## methylated amorphous SiO2 (a model of SiOCH), with 2.8 Si-CH3 and 1.4 OH per nm², carrying the product of O-H* + Mo(NMe2)4 → O-Mo(NMe2)3* + HNMe2, reaction Mo(NMe2)3* + H2 → MoH(NMe2)2* + HNMe2, 1.45 nm² cell
r²SCAN+rVV10 results
remark: not checked against measurements; a structure isn't fully relaxed; one patch of a glass that a learned potential made; the reference surface isn't in its lowest form; the reference surface relaxed to a lower form; the slab may have a lower form
reaction energy with the products still adsorbed, referenced to the separated reactants: -0.14 eV
reaction energy between isolated reactants and isolated products: 0.74 eV
desorption energy of the gaseous by-product: 0.88 eV

## bare TiN(100) slab, reaction Mn(EtCp)2 → C14H17Mn* + H* (by C-H scission, on the surface's metal atoms; Mn(EtCp)2 = bis(ethylcyclopentadienyl)manganese), 1.16 nm² cell
optB88-vdW//r²SCAN+rVV10 results
remark: not checked against measurements; the gas's spin state is unsure; the product is barely a minimum
reaction energy with the products still adsorbed, referenced to the separated reactants: -2.19 eV

## Si(100)-(2×1), with one H on each dimer atom, carrying the product of Mo(cht)(CO)3 → Mo(cht)(CO)2* + CO, reaction Mo(cht)(CO)2* + H2 → Mo(cht)(CO)(H2)* + CO, 1.18 nm² cell
rev-vdW-DF2//r²SCAN+rVV10 results
remark: not checked against measurements
reaction energy with the products still adsorbed, referenced to the separated reactants: 1.20 eV
reaction energy between isolated reactants and isolated products: 1.35 eV
desorption energy of the gaseous by-product: 0.15 eV

## OH-covered m-HfO2(-111) (terminal hydroxyls: 2.3 nm⁻², bridging hydroxyls: 2.3 nm⁻²), reaction O-[C3H9Si]* + Hf(NMe2)4 → O-Hf(NMe2)3* + [C3H9Si]NMe2 (Hf(NMe2)4 = tetrakis(dimethylamido)hafnium) at a full inhibitor layer of (dimethylamino)trimethylsilane (bound by SiMe3(NMe2) + H* → SiC3H9* + C2H7N; 3.1 per nm²), less one molecule per cell,, 1.31 nm² cell
rev-vdW-DF2//r²SCAN+rVV10 results
remark: not checked against measurements; the reference layer relaxed to a lower form
reaction energy with the products still adsorbed, referenced to the separated reactants: 0.34 eV
reaction energy between isolated reactants and isolated products: -1.41 eV

## bare W(110), reaction C7H18NSi* → CH2* + C6H16NSi* at a full inhibitor layer of (diethylamino)trimethylsilane (bound by SiMe3(NEt2) → SiC7H18N* + ½ H2; 2.0 per nm²), 1.48 nm² cell
optB88-vdW//r²SCAN+rVV10 results
remark: r2SCAN+rVV10 missed its lab check on layers' densities and losses; the products may lie far above their lowest places
reaction energy to the adsorbed products: -0.42 eV

## a-Al2O3 with an OH site density of 7.2 sites/nm², reaction O-H* + MoCl5 → O-MoCl4* + HCl at a full inhibitor layer of (dimethylamino)dimethyl(3,3,3-trifluoropropyl)silane (bound by SiMe2(C2H4CF3)(NMe2) + H* → SiC5H10F3* + C2H7N; 1.8 per nm²), 1.11 nm² cell
r²SCAN+rVV10 results
remark: not checked against measurements; one patch of a glass that a learned potential made; the slab has a lower form
reaction energy with the products still adsorbed, referenced to the separated reactants: -0.74 eV
reaction energy between isolated reactants and isolated products: -0.33 eV

## clean Mo(110) surface, reaction [C3H4F3S]* + MoO2Cl2 → Cl* + [C3H4F3S]MoO2Cl* at a full inhibitor layer of CF3C2H4SH (bound by CF3C2H4SH → C3H4SF3* + ½ H2; 5.9 per nm²), less one molecule per cell,, 1.54 nm² cell
rev-vdW-DF2//r²SCAN+rVV10 results
remark: not checked against measurements; the reference layer relaxed to a lower form
reaction energy with the products still adsorbed, referenced to the separated reactants: -2.41 eV

## hydroxylated hexagonal La2O3(0001), with 10.0 OH per nm², reaction O-H* + RuO4 → O-RuO3(OH)*, 1.20 nm² cell
HSE06-D3(BJ)//r²SCAN+rVV10 results
remark: not checked against measurements; the slab has a lower form; the surface has many forms, and lower ones may exist
ΔE_rxn (separated reactants → adsorbed products, surface annealed): -0.46 eV